Task: estimate the ωB97M-V without VV10//ωB97X-D3(BJ) result for gaseous Ir(dmae) (name: (2-dimethylaminoethoxo)iridium).
Answer: dipole moment 4.89 D